With DFT-PBEsol, we obtain for a neutral Hf vacancy (next to 4 C and 2 N) in Hf4C3N (Pm-3m) (32-atom cell) an average outward displacement of the defect's nearest neighbors of 0.098 Å and a maximum atomic displacement in the host lattice of 0.119 Å.
With DFT-PBEsol, we obtain for neutral antisite silicon on the carbon sublattice in C1 Ge2 Si3 (P3m1, No. 156) (calculated in a cell of 24 atoms) an average outward displacement of the defect's nearest neighbors of 0.350 Å and a maximum atomic displacement in the host lattice of 0.350 Å.
With DFT-r2SCAN, we obtain for a neutral Ga vacancy (site 3 of 4) in In2Ga4AsSb5 (Pm) (24-atom cell) an average outward displacement of the defect's nearest neighbors of -0.510 Å and a maximum atomic displacement in the host lattice of 2.137 Å.
Calculations on a neutral silicon monovacancy in O1 Si1 Zr1 (P4/nmm, No. 129) (calculated in a cell of 24 atoms) with DFT-r2SCAN yield an average outward displacement of the defect's nearest neighbors of -0.162 Å and a maximum atomic displacement in the host lattice of 0.162 Å.
Calculations on neutral antisite arsenic on the phosphorus sublattice in ordered InP0.5As0.5 (P-4m2, No. 115) (calculated in a cell of 32 atoms) with DFT-PBEsol yield an average outward displacement of the defect's nearest neighbors of 0.065 Å and a maximum atomic displacement in the host lattice of 0.065 Å.
With rev-vdW-DF2, we obtain for a neutral tellurium monovacancy (next to 3 Mo) in ordered W0.5Mo0.5Te2 (P-6m2, No. 187) (calculated in a cell of 24 atoms) an average outward displacement of the defect's nearest neighbors of -0.079 Å and a maximum atomic displacement in the host lattice of 0.099 Å.
With DFT-PBE, we obtain for a neutral ruthenium monovacancy (site 2 of 2) in Nb1 O8 Ru3 (Cmmm, No. 65) (calculated in a cell of 24 atoms) an average outward displacement of the defect's nearest neighbors of 0.067 Å and a maximum atomic displacement in the host lattice of 0.218 Å.
With DFT-PBEsol, we obtain for a neutral Pd-on-Fe antisite in L12 Pd3Fe (Pm-3m) (32-atom cell) an average outward displacement of the defect's nearest neighbors of 0.036 Å and a maximum atomic displacement in the host lattice of 0.036 Å.
Calculations on a neutral oxygen monovacancy (3-fold site) in ordered Hf0.75Ti0.25O2 (I-42m, No. 121) (calculated in a cell of 24 atoms) with DFT (LDA) yield an average outward displacement of the defect's nearest neighbors of -0.018 Å and a maximum atomic displacement in the host lattice of 0.157 Å.
With DFT-PBEsol, we obtain for a neutral magnesium monovacancy in ordered MgS0.5Se0.5 (P-4m2, No. 115) (calculated in a cell of 32 atoms) an average outward displacement of the defect's nearest neighbors of -0.072 Å and a maximum atomic displacement in the host lattice of 0.323 Å.
With DFT (LDA), we obtain for a neutral silicon monovacancy (site 5 of 8) in Ge3 Si4 (Cm, No. 8) (calculated in a cell of 42 atoms) an average outward displacement of the defect's nearest neighbors of -0.470 Å and a maximum atomic displacement in the host lattice of 1.162 Å.
Calculations on a neutral Sn vacancy in Cs2SnBrI5 (I4mm) (36-atom cell) with DFT-PBEsol yield an average outward displacement of the defect's nearest neighbors of -0.007 Å and a maximum atomic displacement in the host lattice of 1.785 Å.
With DFT-PBEsol, we obtain for a neutral aluminum monovacancy (site 4 of 4) in ordered AlAs0.75Sb0.25 (Cm, No. 8) (+1.2% biaxial strain in the (10-10) plane of the ordered structure, 32-atom supercell) an average outward displacement of the defect's nearest neighbors of -0.190 Å and a maximum atomic displacement in the host lattice of 0.465 Å.
Calculations on a neutral Al-on-As antisite in zinc-blende AlAs (F-43m) (32-atom cell) with DFT-PBE yield an average outward displacement of the defect's nearest neighbors of 0.096 Å and a maximum atomic displacement in the host lattice of 0.096 Å.
With DFT-PBE, we obtain for neutral antisite bismuth on the tellurium sublattice in Bi1 Na1 Se1 Te1 (R3m, No. 160) (calculated in a cell of 28 atoms) an average outward displacement of the defect's nearest neighbors of 0.038 Å and a maximum atomic displacement in the host lattice of 0.151 Å.
With DFT-r2SCAN, we obtain for a neutral Ge vacancy (next to 1 Se and 5 Te) in Sn4Ge2Se3Te3 (Pm) (24-atom cell) an average outward displacement of the defect's nearest neighbors of 0.026 Å and a maximum atomic displacement in the host lattice of 0.366 Å.
Calculations on a neutral gallium monovacancy (site 2 of 3) in ordered Ga0.5Al0.5N (Cm, No. 8) (calculated in a cell of 36 atoms) with DFT-PBEsol yield an average outward displacement of the defect's nearest neighbors of 0.171 Å and a maximum atomic displacement in the host lattice of 0.195 Å.
With DFT-r2SCAN, we obtain for a neutral lead monovacancy in Pb1 S2 Sn1 (Amm2, No. 38) (calculated in a cell of 24 atoms) an average outward displacement of the defect's nearest neighbors of 0.081 Å and a maximum atomic displacement in the host lattice of 0.352 Å.
Calculations on a neutral fluorine monovacancy in Ca1 F2 (I4/mmm, No. 139) (biaxially strained by +1.5% in the (001) plane, cell of 24 atoms) with DFT-PBEsol yield an average outward displacement of the defect's nearest neighbors of 0.021 Å and a maximum atomic displacement in the host lattice of 0.031 Å.
With DFT-PBEsol, we obtain for a neutral magnesium monovacancy (site 2 of 2) in ordered Mg0.6Zn0.4O (R-3m, No. 166) (calculated in a cell of 40 atoms) an average outward displacement of the defect's nearest neighbors of 0.116 Å and a maximum atomic displacement in the host lattice of 0.116 Å.
With DFT-PBEsol, we obtain for a neutral nitrogen monovacancy (site 3 of 4) in ordered Ge1.5Si1.5N4 (C2, No. 5) (calculated in a cell of 28 atoms) an average outward displacement of the defect's nearest neighbors of -0.056 Å and a maximum atomic displacement in the host lattice of 0.285 Å.
Calculations on neutral antisite germanium on the gallium sublattice (6-fold site) in Al1 Ga1 Ge1 O5 (Pc, No. 7) (calculated in a cell of 32 atoms) with DFT-PBE yield an average outward displacement of the defect's nearest neighbors of 0.030 Å and a maximum atomic displacement in the host lattice of 0.058 Å.
Calculations on a neutral zinc monovacancy in ordered ZnS0.5Se0.5 (P-4m2, No. 115) (biaxially strained by -0.8% in the (001) plane, cell of 32 atoms) with DFT-PBEsol yield an average outward displacement of the defect's nearest neighbors of -0.139 Å and a maximum atomic displacement in the host lattice of 0.223 Å.
Calculations on a neutral Ga vacancy (site 1 of 3) in GaAlSb2 (Pm) (24-atom cell) with DFT-r2SCAN yield an average outward displacement of the defect's nearest neighbors of -0.161 Å and a maximum atomic displacement in the host lattice of 0.188 Å.
Calculations on a neutral Ge-on-Sn antisite in SnGeO4 (Cmmm) (24-atom cell) with DFT-PBEsol yield an average outward displacement of the defect's nearest neighbors of -0.104 Å and a maximum atomic displacement in the host lattice of 0.134 Å.
With DFT-PBEsol, we obtain for a neutral cesium monovacancy in vacancy-ordered double perovskite Cs2PtI6 (calculated in a cell of 36 atoms) an average outward displacement of the defect's nearest neighbors of 0.011 Å and a maximum atomic displacement in the host lattice of 0.019 Å.
With DFT-PBEsol, we obtain for neutral antisite rhodium on the gallium sublattice in As1 Ga2 Rh5 (Pbam, No. 55) (calculated in a cell of 32 atoms) an average outward displacement of the defect's nearest neighbors of 0.011 Å and a maximum atomic displacement in the host lattice of 0.114 Å.
With DFT-r2SCAN, we obtain for a neutral Nb vacancy in NbO (Pm-3m) (24-atom cell) an average outward displacement of the defect's nearest neighbors of 0.030 Å and a maximum atomic displacement in the host lattice of 0.074 Å.
Calculations on a neutral barium monovacancy (site 1 of 2) in Ba2 O9 Sr1 Ti3 (P4mm, No. 99) (calculated in a cell of 30 atoms) with DFT-PBEsol yield an average outward displacement of the defect's nearest neighbors of 0.021 Å and a maximum atomic displacement in the host lattice of 0.103 Å.
With DFT-PBE, we obtain for a neutral N vacancy (site 4 of 6) in Al3InGa2N6 (P1) (36-atom cell) an average outward displacement of the defect's nearest neighbors of -0.060 Å and a maximum atomic displacement in the host lattice of 0.217 Å.
Calculations on neutral antisite tungsten on the chromium sublattice in Cr1 S2 Se2 W1 (P3m1, No. 156) (calculated in a cell of 24 atoms) with PBE+D3(BJ) yield an average outward displacement of the defect's nearest neighbors of 0.077 Å and a maximum atomic displacement in the host lattice of 0.085 Å.
With DFT-PBE, we obtain for a neutral cobalt monovacancy in Co2 Si2 Zr1 (Fmmm, No. 69) (-1% biaxial strain in the (110) plane of the ordered structure, 25-atom supercell) an average outward displacement of the defect's nearest neighbors of -0.250 Å and a maximum atomic displacement in the host lattice of 0.252 Å.